Relaxed structures from a DFT study of interstitial Li at the threading edge (a-type) dislocation in SiC (P63mc)

They can include metastable forms and reference structures, such as a clean host or a free molecule. Learned potentials proposed many of the starting structures, and made any amorphous part.

The defect in the dipole's cell (C240LiSi240, charge -1), relaxed in r2SCAN:
481
Lattice="13.9724 -16.1839 0.0157 16.7774 16.1839 -0.0009 0 0 10.0766" pbc="T T T"
Si 14.795 -13.965 0.018
Si 13.464 -11.271 0.017
Si 16.598 -11.307 0.015
Si 10.395 -11.247 0.021
Si 8.985 -8.577 0.016
Si 12.022 -8.596 0.013
Si 7.48 -5.977 0.01
Si 10.499 -5.943 0.01
Si 19.75 -5.746 0.015
Si 22.879 -5.746 0.014
Si 3.004 -3.269 0.01
Si 8.903 -3.334 0.011
Si 24.566 -3.057 0.032
Si 21.317 -2.911 0.035
Si 9.951 -0.528 0.005
Si 26.481 -0.409 0.032
Si 29.581 -0.443 0.021
Si 19.126 -0.231 0.034
Si 4.037 2.107 0.013
Si 7.648 2.093 0.022
Si 28.462 2.249 0.024
Si 25.427 2.306 0.043
Si 22.533 2.529 0.032
Si 24.167 5.051 0.027
Si 21.174 5.198 0.02
Si 19.645 7.727 0.005
Si 22.719 7.683 0.011
Si 21.196 10.246 0.007
Si 18.166 10.346 0.004
Si 12.04 10.402 0.001
Si 15.128 10.394 0.001
Si 16.804 13.045 0.006
Si 13.736 13.077 0.007
Si 4.805 -0.772 0.079
Si 7.113 -0.805 0.113
Si 23.312 -0.301 0.079
C 16.806 2.431 1.83
C 19.664 2.636 1.785
C 14.822 -13.968 1.908
C 10.399 -11.263 1.906
C 13.475 -11.281 1.907
C 16.614 -11.315 1.912
C 8.982 -8.602 1.895
C 12.024 -8.614 1.9
C 15.107 -8.593 1.905
C 18.226 -8.571 1.909
C 21.328 -8.55 1.91
C 7.479 -6.01 1.882
C 10.498 -5.97 1.891
C 13.525 -5.91 1.897
C 16.616 -5.848 1.899
C 22.896 -5.768 1.909
C 19.755 -5.736 1.915
C 5.956 -3.471 1.854
C 8.908 -3.371 1.886
C 3.02 -3.261 1.892
C 11.852 -3.231 1.895
C 14.887 -3.169 1.892
C 18.02 -3.053 1.895
C 24.606 -3.085 1.924
C 21.379 -2.948 1.933
C 7.301 -0.767 1.936
C 4.675 -0.68 1.929
C 10.034 -0.551 1.884
C 1.829 -0.493 1.881
C 12.969 -0.462 1.879
C 15.966 -0.388 1.859
C 26.514 -0.421 1.915
C 29.579 -0.446 1.907
C 18.929 -0.089 1.902
C 4.09 2.099 1.9
C 7.498 2.053 1.903
C 10.775 2.207 1.888
C 28.478 2.243 1.911
C 13.876 2.295 1.87
C 25.431 2.288 1.922
C 22.512 2.461 1.889
C 5.811 4.81 1.895
C 8.974 4.879 1.899
C 12.101 4.969 1.885
C 15.148 5.047 1.87
C 24.161 5.018 1.898
C 18.139 5.136 1.863
C 21.17 5.144 1.883
C 10.467 7.664 1.892
C 13.557 7.7 1.885
C 16.603 7.729 1.88
C 19.646 7.701 1.88
C 22.716 7.651 1.886
C 21.196 10.22 1.879
C 18.173 10.336 1.886
C 12.05 10.384 1.894
C 15.132 10.381 1.888
C 16.812 13.034 1.893
C 13.756 13.062 1.897
C 23.387 -0.336 1.955
Si 13.179 -14.863 2.538
Si 11.892 -12.169 2.538
Si 14.999 -12.187 2.531
Si 10.481 -9.502 2.535
Si 13.552 -9.5 2.533
Si 16.661 -9.496 2.529
Si 19.783 -9.514 2.527
Si 8.992 -6.867 2.53
Si 5.942 -6.82 2.528
Si 12.023 -6.844 2.529
Si 15.091 -6.788 2.527
Si 18.212 -6.715 2.529
Si 21.323 -6.686 2.532
Si 7.453 -4.296 2.519
Si 4.446 -4.248 2.519
Si 10.421 -4.219 2.523
Si 13.413 -4.121 2.522
Si 16.513 -4.033 2.523
Si 26.129 -4.008 2.544
Si 22.954 -3.939 2.546
Si 19.732 -3.848 2.545
Si 5.978 -1.771 2.514
Si 8.731 -1.627 2.521
Si 3.188 -1.501 2.538
Si 11.574 -1.443 2.516
Si 14.558 -1.374 2.504
Si 17.608 -1.254 2.485
Si 27.987 -1.345 2.543
Si 5.694 0.981 2.474
Si 9.287 1.169 2.502
Si 2.35 1.256 2.511
Si 12.445 1.314 2.504
Si 26.872 1.348 2.548
Si 15.474 1.391 2.494
Si 18.343 1.634 2.453
Si 4.197 3.913 2.504
Si 7.416 3.89 2.5
Si 10.594 4.012 2.506
Si 13.684 4.086 2.503
Si 25.608 4.058 2.543
Si 16.692 4.18 2.498
Si 22.617 4.191 2.544
Si 19.661 4.295 2.511
Si 8.927 6.716 2.515
Si 12.035 6.771 2.513
Si 15.097 6.814 2.511
Si 21.173 6.848 2.529
Si 24.213 6.75 2.535
Si 18.121 6.852 2.515
Si 19.66 9.419 2.524
Si 10.477 9.485 2.519
Si 13.582 9.483 2.519
Si 16.634 9.476 2.52
Si 15.25 12.15 2.524
Si 18.263 12.083 2.525
Si 17.054 14.807 2.523
Si 24.876 -1.297 2.554
Si 23.83 1.428 2.561
Si 21.712 -1.168 2.735
Si 20.965 1.739 2.681
C 20.203 -0.07 2.76
C 5.959 -1.858 4.331
C 13.22 -14.865 4.438
C 11.915 -12.175 4.434
C 15.018 -12.189 4.431
C 10.49 -9.512 4.427
C 13.561 -9.506 4.428
C 16.668 -9.498 4.432
C 19.786 -9.528 4.436
C 8.995 -6.879 4.413
C 12.023 -6.856 4.421
C 5.942 -6.824 4.408
C 15.088 -6.795 4.427
C 18.214 -6.722 4.436
C 21.326 -6.703 4.44
C 4.441 -4.274 4.392
C 7.455 -4.325 4.396
C 10.418 -4.245 4.407
C 13.393 -4.136 4.417
C 16.499 -4.04 4.427
C 26.162 -4.02 4.445
C 19.743 -3.841 4.45
C 8.76 -1.703 4.402
C 3.233 -1.521 4.413
C 11.537 -1.468 4.411
C 14.525 -1.392 4.402
C 28.059 -1.355 4.438
C 17.602 -1.278 4.364
C 25.003 -1.304 4.443
C 5.638 1.059 4.417
C 9.271 1.172 4.419
C 2.386 1.261 4.422
C 12.416 1.303 4.408
C 26.894 1.346 4.442
C 15.49 1.376 4.392
C 18.474 1.614 4.352
C 4.201 3.923 4.415
C 7.408 3.863 4.415
C 10.585 4 4.41
C 25.628 4.048 4.436
C 13.677 4.067 4.403
C 16.696 4.154 4.395
C 22.633 4.201 4.417
C 19.696 4.277 4.385
C 8.922 6.699 4.419
C 24.219 6.747 4.421
C 12.036 6.754 4.413
C 15.099 6.798 4.406
C 18.128 6.832 4.399
C 21.175 6.858 4.406
C 19.658 9.412 4.402
C 10.493 9.457 4.425
C 13.595 9.472 4.416
C 16.645 9.465 4.408
C 15.28 12.139 4.416
C 18.283 12.074 4.405
C 17.111 14.794 4.419
C 23 -4.009 4.454
C 22.034 -1.32 4.511
C 23.784 1.415 4.451
Si 19.005 -0.109 4.748
Si 16.621 -11.318 5.045
Si 15.109 -8.598 5.047
Si 18.23 -8.577 5.047
Si 21.329 -8.56 5.048
Si 7.476 -6.029 5.048
Si 10.493 -5.987 5.048
Si 13.517 -5.918 5.045
Si 16.61 -5.85 5.045
Si 19.763 -5.737 5.046
Si 5.953 -3.518 5.049
Si 3.044 -3.277 5.039
Si 11.826 -3.245 5.04
Si 14.859 -3.172 5.034
Si 18.01 -3.041 5.03
Si 4.792 -0.696 5.005
Si 12.922 -0.476 5.036
Si 15.954 -0.402 5.011
Si 7.498 2.012 5.039
Si 4.09 2.112 5.026
Si 10.769 2.202 5.032
Si 13.888 2.276 5.024
Si 16.915 2.396 5.024
Si 20.004 2.533 4.98
Si 5.812 4.799 5.032
Si 8.971 4.856 5.025
Si 12.104 4.951 5.027
Si 15.162 5.021 5.027
Si 18.172 5.085 5.031
Si 21.17 5.134 5.037
Si 10.476 7.644 5.034
Si 22.713 7.642 5.049
Si 13.568 7.684 5.033
Si 16.617 7.706 5.034
Si 19.645 7.689 5.039
Si 21.194 10.204 5.044
Si 18.183 10.327 5.039
Si 12.068 10.373 5.04
Si 15.15 10.369 5.039
Si 16.846 13.025 5.042
Si 13.795 13.056 5.043
Si 14.848 -13.973 5.055
Si 10.41 -11.274 5.06
Si 13.488 -11.289 5.053
Si 8.984 -8.613 5.053
Si 12.027 -8.623 5.051
Si 22.917 -5.801 5.056
Si 8.899 -3.425 5.051
Si 24.64 -3.082 5.056
Si 21.489 -2.983 5.064
Si 7.276 -1.028 5.102
Si 9.971 -0.567 5.061
Si 1.907 -0.502 5.062
Si 29.645 -0.455 5.064
Si 23.51 -0.377 5.056
Si 26.591 -0.428 5.063
Si 28.498 2.236 5.061
Si 25.41 2.283 5.072
Si 22.391 2.48 5.124
Si 24.166 5.002 5.061
Li 21.115 -0.718 6.145
C 19.019 -0.321 6.794
C 14.846 -13.969 6.949
C 10.42 -11.254 6.946
C 13.487 -11.276 6.943
C 16.615 -11.311 6.941
C 8.997 -8.58 6.933
C 12.029 -8.603 6.938
C 15.107 -8.592 6.941
C 18.229 -8.582 6.946
C 21.33 -8.558 6.948
C 7.481 -5.997 6.922
C 10.491 -5.95 6.929
C 13.517 -5.903 6.935
C 16.611 -5.853 6.941
C 19.752 -5.746 6.949
C 5.951 -3.497 6.91
C 8.87 -3.352 6.917
C 3.037 -3.275 6.909
C 11.816 -3.223 6.925
C 14.861 -3.169 6.927
C 17.996 -3.075 6.935
C 5.131 -0.782 6.879
C 6.774 -0.809 6.891
C 9.812 -0.553 6.938
C 2.028 -0.507 6.945
C 12.883 -0.471 6.923
C 15.936 -0.42 6.901
C 4.095 2.113 6.929
C 7.585 2.085 6.936
C 10.803 2.222 6.927
C 28.516 2.243 6.95
C 13.891 2.286 6.912
C 16.887 2.357 6.901
C 19.744 2.601 6.894
C 5.824 4.791 6.933
C 8.994 4.893 6.921
C 12.114 4.977 6.919
C 15.169 5.03 6.912
C 18.158 5.128 6.905
C 24.195 5.06 6.939
C 21.175 5.185 6.909
C 10.47 7.671 6.93
C 13.566 7.7 6.924
C 16.611 7.73 6.917
C 19.642 7.719 6.915
C 22.718 7.677 6.924
C 21.192 10.229 6.917
C 18.177 10.343 6.919
C 12.052 10.39 6.935
C 15.142 10.386 6.927
C 16.842 13.036 6.925
C 13.775 13.065 6.933
C 22.88 -5.751 6.96
C 24.6 -3.071 6.959
C 21.323 -2.884 6.977
C 29.668 -0.451 6.952
C 26.588 -0.422 6.957
C 23.541 -0.34 6.954
C 25.488 2.295 6.957
C 22.634 2.576 6.97
Si 4.577 -2.491 7.55
Si 16.333 -2.199 7.549
Si 14.318 0.508 7.543
Si 17.35 0.581 7.5
Si 12.291 3.185 7.547
Si 15.337 3.249 7.538
Si 18.257 3.396 7.534
Si 13.619 5.911 7.549
Si 16.643 5.975 7.549
Si 13.333 -13.055 7.577
Si 16.505 -13.114 7.574
Si 11.971 -10.376 7.575
Si 15.067 -10.395 7.57
Si 18.22 -10.436 7.569
Si 8.948 -10.314 7.58
Si 7.482 -7.712 7.571
Si 10.512 -7.706 7.571
Si 13.558 -7.695 7.568
Si 16.655 -7.674 7.567
Si 19.774 -7.616 7.569
Si 5.953 -5.181 7.568
Si 8.96 -5.097 7.571
Si 11.965 -5.007 7.564
Si 15.021 -4.967 7.56
Si 18.132 -4.89 7.56
Si 24.486 -4.872 7.576
Si 21.311 -4.78 7.584
Si 7.342 -2.548 7.572
Si 10.249 -2.333 7.564
Si 13.261 -2.259 7.555
Si 26.25 -2.194 7.581
Si 19.479 -2.075 7.569
Si 23.096 -2.091 7.61
Si 3.75 0.34 7.57
Si 8.093 0.334 7.586
Si 0.548 0.443 7.568
Si 11.245 0.447 7.562
Si 25.142 0.532 7.601
Si 28.192 0.474 7.585
Si 20.09 0.944 7.558
Si 22.351 0.89 7.6
Si 5.832 2.923 7.57
Si 9.129 3.086 7.554
Si 27.044 3.163 7.583
Si 24.122 3.338 7.608
Si 21.181 3.496 7.584
Si 7.386 5.767 7.553
Si 10.523 5.852 7.551
Si 19.653 6.001 7.56
Si 22.704 5.962 7.574
Si 21.183 8.515 7.564
Si 8.903 8.585 7.559
Si 12.02 8.591 7.556
Si 15.095 8.613 7.555
Si 18.137 8.598 7.558
Si 19.723 11.163 7.56
Si 13.629 11.285 7.56
Si 16.698 11.266 7.559
Si 18.418 13.904 7.56
Si 15.373 13.96 7.562
C 5.957 -5.149 9.439
C 4.52 -2.476 9.433
C 7.399 -2.506 9.437
C 3.561 0.367 9.439
C 8.287 0.372 9.442
C 11.346 0.47 9.444
C 14.392 0.528 9.434
C 17.449 0.604 9.41
C 20.399 0.896 9.435
C 12.32 3.204 9.445
C 15.355 3.277 9.42
C 18.273 3.412 9.395
C 21.187 3.538 9.434
C 13.623 5.929 9.443
C 16.645 5.99 9.433
C 19.654 6.021 9.437
C 22.709 5.98 9.449
C 21.188 8.529 9.445
C 15.089 8.625 9.448
C 18.132 8.608 9.445
C 19.71 11.17 9.449
C 14.424 -15.728 9.467
C 16.476 -13.105 9.478
C 13.297 -13.045 9.473
C 11.958 -10.367 9.468
C 15.057 -10.388 9.472
C 18.218 -10.438 9.476
C 8.936 -10.311 9.462
C 7.485 -7.695 9.45
C 10.513 -7.698 9.46
C 13.558 -7.685 9.465
C 16.658 -7.669 9.469
C 19.771 -7.609 9.476
C 22.873 -7.594 9.476
C 8.976 -5.08 9.453
C 11.98 -4.992 9.459
C 15.038 -4.956 9.46
C 18.146 -4.879 9.464
C 24.47 -4.863 9.478
C 21.309 -4.781 9.488
C 10.297 -2.31 9.453
C 13.309 -2.244 9.453
C 16.382 -2.188 9.451
C 26.198 -2.19 9.481
C 19.562 -2.051 9.49
C 23.018 -2.093 9.505
C 25.008 0.544 9.495
C 28.111 0.484 9.476
C 22.02 0.849 9.459
C 5.835 2.881 9.467
C 9.157 3.103 9.462
C 27.007 3.175 9.473
C 24.076 3.327 9.474
C 7.384 5.767 9.461
C 10.529 5.865 9.455
C 12.014 8.602 9.454
C 13.609 11.295 9.456
C 16.681 11.277 9.453
C 18.368 13.915 9.451
C 15.325 13.967 9.457
Si 16.925 2.39 10.034
Si 19.787 2.588 10.048
Si 15.102 -8.584 10.087
Si 18.227 -8.577 10.087
Si 21.329 -8.549 10.089
Si 13.528 -5.89 10.083
Si 16.621 -5.839 10.08
Si 5.951 -3.434 10.069
Si 11.853 -3.203 10.083
Si 14.899 -3.149 10.076
Si 18.034 -3.053 10.08
Si 1.896 -0.497 10.074
Si 12.967 -0.45 10.071
Si 16.02 -0.385 10.052
Si 10.854 2.236 10.073
Si 13.937 2.305 10.059
Si 5.823 4.79 10.072
Si 9.008 4.906 10.075
Si 12.13 4.99 10.068
Si 15.182 5.046 10.061
Si 18.172 5.128 10.067
Si 10.473 7.682 10.073
Si 13.567 7.712 10.071
Si 16.612 7.733 10.074

The defect in the dipole's cell (C240LiSi240, charge +3), relaxed in r2SCAN:
481
Lattice="13.9724 -16.1839 0.0157 16.7774 16.1839 -0.0009 0 0 10.0766" pbc="T T T"
Si 14.783 -13.961 0.015
Si 13.46 -11.269 0.014
Si 16.588 -11.301 0.016
Si 10.398 -11.243 0.011
Si 15.099 -8.585 0.012
Si 18.225 -8.584 0.015
Si 21.328 -8.558 0.016
Si 16.62 -5.85 0.01
Si 19.751 -5.761 0.016
Si 3.007 -3.257 0.007
Si 11.861 -3.211 0.01
Si 14.9 -3.16 0.008
Si 18.03 -3.069 0.017
Si 24.579 -3.069 0.022
Si 21.333 -2.939 0.021
Si 7.119 -0.833 0.004
Si 9.963 -0.536 0.008
Si 12.973 -0.457 0.006
Si 26.489 -0.414 0.018
Si 29.582 -0.442 0.016
Si 19.126 -0.255 0.012
Si 4.015 2.12 0.001
Si 7.634 2.064 0.018
Si 10.853 2.231 0.004
Si 25.439 2.306 0.014
Si 28.462 2.25 0.014
Si 22.548 2.544 0.01
Si 5.818 4.784 0
Si 9.001 4.894 0.006
Si 12.128 4.989 0.003
Si 21.178 5.222 0.013
Si 10.473 7.673 0.001
Si 12.044 10.396 0.001
Si 15.13 10.397 0.002
Si 18.168 10.359 0.003
Si 13.742 13.074 0.003
Si 16.806 13.051 0.004
Si 4.817 -0.752 0.061
Si 23.336 -0.31 0.05
C 5.97 -3.457 1.845
C 7.39 -1 1.792
C 14.8 -13.959 1.905
C 10.4 -11.259 1.895
C 13.469 -11.277 1.903
C 16.599 -11.301 1.913
C 8.988 -8.597 1.884
C 12.027 -8.615 1.895
C 15.105 -8.589 1.905
C 18.228 -8.577 1.913
C 21.327 -8.56 1.914
C 7.484 -6.006 1.873
C 10.51 -5.981 1.885
C 13.531 -5.91 1.899
C 16.622 -5.851 1.905
C 22.901 -5.782 1.908
C 19.76 -5.744 1.916
C 8.938 -3.411 1.872
C 3.036 -3.232 1.89
C 11.867 -3.231 1.899
C 14.901 -3.171 1.902
C 18.035 -3.054 1.912
C 24.613 -3.094 1.914
C 21.404 -2.986 1.915
C 4.726 -0.617 1.932
C 1.844 -0.48 1.877
C 10.064 -0.544 1.898
C 12.998 -0.463 1.891
C 16.015 -0.394 1.892
C 26.521 -0.422 1.905
C 29.584 -0.443 1.903
C 23.427 -0.344 1.927
C 18.994 -0.094 1.913
C 7.472 1.949 1.908
C 4.021 2.143 1.897
C 10.786 2.205 1.897
C 28.475 2.246 1.901
C 13.89 2.292 1.887
C 25.444 2.292 1.897
C 16.835 2.421 1.862
C 22.555 2.489 1.902
C 19.685 2.657 1.864
C 5.806 4.791 1.901
C 8.961 4.845 1.907
C 12.102 4.963 1.896
C 15.154 5.044 1.883
C 24.173 5.028 1.881
C 18.141 5.142 1.873
C 21.174 5.162 1.878
C 10.464 7.648 1.897
C 13.559 7.696 1.891
C 16.604 7.736 1.883
C 19.647 7.713 1.879
C 22.72 7.661 1.878
C 21.203 10.234 1.873
C 12.052 10.376 1.893
C 15.134 10.383 1.888
C 18.178 10.351 1.884
C 16.817 13.041 1.89
C 13.759 13.06 1.893
C 20.429 -0.037 2.321
Si 13.173 -14.859 2.534
Si 11.894 -12.166 2.531
Si 14.988 -12.179 2.532
Si 10.486 -9.498 2.528
Si 13.552 -9.499 2.531
Si 16.654 -9.49 2.533
Si 19.783 -9.522 2.533
Si 8.999 -6.863 2.523
Si 12.032 -6.852 2.527
Si 5.946 -6.807 2.522
Si 15.091 -6.792 2.53
Si 18.213 -6.728 2.533
Si 21.327 -6.7 2.535
Si 7.463 -4.297 2.514
Si 4.45 -4.233 2.515
Si 10.451 -4.243 2.522
Si 13.423 -4.128 2.528
Si 16.516 -4.046 2.532
Si 22.974 -3.967 2.534
Si 26.14 -4.018 2.539
Si 19.738 -3.877 2.541
Si 5.979 -1.76 2.52
Si 8.827 -1.696 2.525
Si 3.21 -1.469 2.54
Si 11.605 -1.447 2.528
Si 14.581 -1.385 2.516
Si 17.66 -1.271 2.512
Si 24.908 -1.313 2.534
Si 27.997 -1.349 2.535
Si 5.499 1.095 2.514
Si 9.323 1.163 2.524
Si 2.31 1.274 2.517
Si 12.453 1.309 2.517
Si 26.888 1.348 2.532
Si 15.478 1.387 2.51
Si 23.887 1.42 2.534
Si 18.356 1.606 2.489
Si 21.046 1.684 2.463
Si 4.167 3.944 2.514
Si 7.399 3.853 2.516
Si 10.594 4.007 2.517
Si 13.684 4.088 2.517
Si 25.623 4.067 2.527
Si 16.692 4.188 2.51
Si 22.636 4.246 2.527
Si 19.665 4.35 2.519
Si 8.92 6.699 2.522
Si 12.035 6.768 2.521
Si 15.098 6.82 2.519
Si 24.223 6.769 2.523
Si 18.119 6.873 2.519
Si 21.177 6.877 2.523
Si 19.663 9.438 2.522
Si 10.481 9.472 2.521
Si 13.587 9.482 2.521
Si 16.638 9.489 2.522
Si 18.272 12.101 2.524
Si 15.256 12.152 2.523
Si 17.061 14.812 2.521
Si 21.792 -1.226 2.603
C 5.974 -1.829 4.327
C 13.213 -14.863 4.432
C 11.912 -12.174 4.426
C 15.01 -12.185 4.431
C 10.491 -9.508 4.419
C 13.56 -9.506 4.426
C 16.663 -9.495 4.434
C 19.785 -9.534 4.441
C 8.999 -6.872 4.406
C 12.028 -6.859 4.418
C 5.943 -6.812 4.401
C 15.088 -6.798 4.43
C 18.213 -6.73 4.44
C 21.326 -6.705 4.443
C 4.446 -4.257 4.384
C 7.46 -4.317 4.388
C 10.433 -4.252 4.403
C 13.4 -4.141 4.422
C 16.5 -4.053 4.436
C 22.979 -3.969 4.449
C 26.156 -4.02 4.44
C 19.731 -3.857 4.447
C 8.782 -1.713 4.397
C 3.246 -1.5 4.413
C 11.547 -1.475 4.419
C 14.521 -1.406 4.412
C 28.041 -1.355 4.431
C 17.6 -1.312 4.399
C 24.95 -1.309 4.429
C 21.87 -1.24 4.444
C 5.581 1.092 4.431
C 9.275 1.164 4.432
C 2.369 1.273 4.424
C 12.417 1.3 4.422
C 26.895 1.343 4.427
C 15.486 1.372 4.412
C 23.81 1.425 4.42
C 18.489 1.558 4.397
C 7.401 3.848 4.423
C 4.185 3.934 4.421
C 10.584 3.995 4.421
C 13.677 4.067 4.416
C 16.704 4.148 4.407
C 25.626 4.054 4.421
C 22.634 4.241 4.402
C 19.686 4.302 4.393
C 8.92 6.69 4.424
C 12.034 6.756 4.42
C 15.102 6.798 4.413
C 18.126 6.846 4.403
C 24.221 6.762 4.409
C 21.172 6.876 4.4
C 19.66 9.427 4.398
C 10.484 9.466 4.426
C 13.595 9.472 4.418
C 16.647 9.474 4.409
C 15.28 12.143 4.414
C 18.288 12.088 4.403
C 17.109 14.8 4.416
Si 16.608 -11.31 5.05
Si 8.991 -8.603 5.046
Si 12.03 -8.624 5.048
Si 15.106 -8.601 5.05
Si 7.48 -6.023 5.041
Si 10.501 -5.992 5.045
Si 13.519 -5.926 5.048
Si 5.957 -3.509 5.039
Si 8.916 -3.441 5.046
Si 3.048 -3.26 5.036
Si 11.835 -3.253 5.046
Si 14.86 -3.189 5.047
Si 21.424 -2.998 5.039
Si 4.8 -0.668 5.013
Si 15.891 -0.394 5.047
Si 23.481 -0.35 5.029
Si 4.055 2.135 5.045
Si 10.765 2.203 5.049
Si 13.871 2.285 5.044
Si 22.47 2.53 5.045
Si 19.889 2.599 5.029
Si 5.801 4.797 5.04
Si 8.967 4.849 5.034
Si 12.097 4.955 5.039
Si 15.154 5.027 5.04
Si 18.155 5.116 5.042
Si 21.173 5.176 5.041
Si 10.47 7.644 5.039
Si 13.565 7.686 5.04
Si 16.611 7.722 5.04
Si 19.643 7.711 5.04
Si 22.718 7.66 5.043
Si 21.196 10.219 5.04
Si 18.184 10.342 5.038
Si 12.067 10.371 5.041
Si 15.149 10.375 5.041
Si 16.847 13.032 5.04
Si 13.795 13.056 5.04
Si 14.835 -13.965 5.056
Si 10.417 -11.267 5.051
Si 13.486 -11.285 5.051
Si 18.226 -8.588 5.052
Si 21.328 -8.571 5.054
Si 16.609 -5.868 5.051
Si 19.759 -5.766 5.051
Si 22.909 -5.793 5.057
Si 18.006 -3.092 5.051
Si 24.642 -3.091 5.055
Si 7.307 -1.073 5.131
Si 9.984 -0.568 5.066
Si 1.905 -0.492 5.062
Si 12.915 -0.477 5.052
Si 29.64 -0.451 5.06
Si 26.578 -0.427 5.055
Si 18.748 -0.123 5.079
Si 7.482 2.013 5.053
Si 28.502 2.24 5.054
Si 25.442 2.294 5.057
Si 16.878 2.404 5.051
Si 24.185 5.031 5.05
Li 21.153 -0.804 6.231
C 14.836 -13.966 6.948
C 10.415 -11.254 6.936
C 13.481 -11.276 6.94
C 16.607 -11.309 6.944
C 8.995 -8.579 6.925
C 12.029 -8.604 6.934
C 15.105 -8.593 6.942
C 7.483 -5.993 6.914
C 10.496 -5.954 6.925
C 13.52 -5.905 6.937
C 16.611 -5.86 6.947
C 5.95 -3.493 6.896
C 8.884 -3.359 6.906
C 3.041 -3.264 6.906
C 11.822 -3.227 6.929
C 14.865 -3.173 6.936
C 17.996 -3.086 6.949
C 5.141 -0.774 6.88
C 6.782 -0.809 6.894
C 9.819 -0.558 6.938
C 2.029 -0.501 6.943
C 12.884 -0.475 6.936
C 15.928 -0.42 6.926
C 26.578 -0.426 6.944
C 29.664 -0.45 6.947
C 18.992 -0.323 6.895
C 23.51 -0.346 6.924
C 4.079 2.121 6.941
C 7.581 2.08 6.942
C 10.803 2.219 6.942
C 28.507 2.242 6.941
C 13.893 2.286 6.932
C 25.477 2.294 6.938
C 16.891 2.363 6.926
C 19.767 2.596 6.896
C 22.591 2.56 6.906
C 5.819 4.785 6.94
C 8.991 4.885 6.93
C 12.113 4.976 6.93
C 15.171 5.032 6.925
C 18.161 5.13 6.916
C 24.188 5.059 6.926
C 21.174 5.197 6.908
C 10.467 7.669 6.934
C 13.566 7.7 6.929
C 16.612 7.734 6.921
C 19.641 7.729 6.914
C 22.718 7.686 6.916
C 21.192 10.237 6.911
C 12.051 10.388 6.935
C 15.142 10.388 6.927
C 18.179 10.352 6.917
C 16.843 13.041 6.923
C 13.774 13.064 6.929
C 18.227 -8.588 6.951
C 21.329 -8.564 6.952
C 19.749 -5.755 6.951
C 22.877 -5.749 6.957
C 24.597 -3.075 6.954
C 21.304 -2.874 6.961
Si 7.351 -2.568 7.55
Si 4.581 -2.481 7.545
Si 18.258 3.409 7.549
Si 13.327 -13.051 7.573
Si 16.489 -13.107 7.578
Si 11.971 -10.374 7.57
Si 15.061 -10.393 7.572
Si 18.213 -10.441 7.574
Si 8.952 -10.31 7.57
Si 7.486 -7.705 7.564
Si 10.516 -7.709 7.566
Si 13.557 -7.698 7.569
Si 16.653 -7.685 7.572
Si 19.771 -7.631 7.574
Si 5.955 -5.177 7.559
Si 8.968 -5.105 7.564
Si 11.969 -5.014 7.565
Si 15.022 -4.978 7.568
Si 18.129 -4.912 7.572
Si 24.488 -4.881 7.575
Si 21.308 -4.803 7.579
Si 10.256 -2.339 7.563
Si 13.262 -2.267 7.565
Si 16.327 -2.215 7.567
Si 26.254 -2.2 7.576
Si 19.479 -2.125 7.602
Si 23.1 -2.108 7.602
Si 3.745 0.347 7.569
Si 8.11 0.335 7.572
Si 0.545 0.448 7.565
Si 11.245 0.445 7.572
Si 14.298 0.511 7.569
Si 25.144 0.529 7.579
Si 28.192 0.476 7.577
Si 17.285 0.608 7.571
Si 20.097 0.944 7.596
Si 22.352 0.882 7.601
Si 5.82 2.921 7.576
Si 9.123 3.082 7.565
Si 12.284 3.189 7.563
Si 27.045 3.168 7.572
Si 15.324 3.263 7.561
Si 24.112 3.335 7.566
Si 21.19 3.521 7.583
Si 7.381 5.759 7.56
Si 10.517 5.849 7.56
Si 13.613 5.917 7.559
Si 16.638 5.988 7.559
Si 19.652 6.022 7.564
Si 22.71 5.98 7.568
Si 21.183 8.529 7.56
Si 8.9 8.577 7.561
Si 12.017 8.588 7.56
Si 15.092 8.619 7.559
Si 18.135 8.612 7.559
Si 19.724 11.175 7.557
Si 13.629 11.284 7.56
Si 16.698 11.273 7.559
Si 18.418 13.911 7.558
Si 15.374 13.962 7.559
C 7.487 -7.692 9.442
C 5.96 -5.147 9.431
C 8.985 -5.088 9.443
C 4.527 -2.463 9.434
C 7.41 -2.538 9.403
C 3.561 0.375 9.439
C 8.308 0.364 9.424
C 17.447 0.606 9.446
C 15.364 3.275 9.442
C 24.07 3.325 9.445
C 18.287 3.404 9.419
C 21.19 3.547 9.438
C 16.648 5.99 9.442
C 19.655 6.029 9.439
C 22.71 5.988 9.441
C 21.188 8.536 9.441
C 18.132 8.616 9.446
C 19.712 11.182 9.447
C 18.369 13.922 9.449
C 14.421 -15.724 9.465
C 16.46 -13.098 9.478
C 13.288 -13.042 9.468
C 11.955 -10.367 9.462
C 15.05 -10.385 9.472
C 18.215 -10.443 9.481
C 8.936 -10.31 9.45
C 10.516 -7.702 9.453
C 13.558 -7.685 9.465
C 16.658 -7.673 9.474
C 19.77 -7.615 9.48
C 11.985 -4.994 9.46
C 15.042 -4.959 9.466
C 18.148 -4.883 9.475
C 24.47 -4.869 9.475
C 21.31 -4.789 9.479
C 10.305 -2.312 9.454
C 13.317 -2.246 9.461
C 16.388 -2.19 9.467
C 26.199 -2.192 9.474
C 19.567 -2.063 9.505
C 23.019 -2.097 9.492
C 11.357 0.465 9.454
C 14.402 0.525 9.457
C 25.005 0.541 9.472
C 28.106 0.484 9.468
C 20.395 0.91 9.459
C 22.026 0.861 9.464
C 5.827 2.871 9.475
C 9.15 3.086 9.476
C 12.324 3.2 9.46
C 27.003 3.177 9.46
C 7.381 5.759 9.468
C 10.526 5.854 9.464
C 13.625 5.925 9.453
C 8.9 8.584 9.463
C 12.013 8.595 9.458
C 15.088 8.625 9.451
C 13.609 11.293 9.455
C 16.681 11.282 9.452
C 15.324 13.97 9.454
Si 8.989 -8.572 10.083
Si 12.024 -8.597 10.086
Si 7.484 -5.974 10.078
Si 10.506 -5.95 10.081
Si 13.53 -5.895 10.085
Si 22.885 -5.758 10.088
Si 5.953 -3.435 10.056
Si 8.916 -3.35 10.072
Si 1.894 -0.491 10.07
Si 16.017 -0.399 10.08
Si 13.936 2.305 10.077
Si 16.922 2.394 10.06
Si 19.798 2.604 10.071
Si 15.181 5.053 10.074
Si 18.174 5.145 10.074
Si 24.173 5.062 10.083
Si 13.567 7.713 10.077
Si 16.612 7.745 10.078
Si 19.644 7.744 10.08
Si 22.722 7.697 10.08
Si 21.196 10.256 10.077
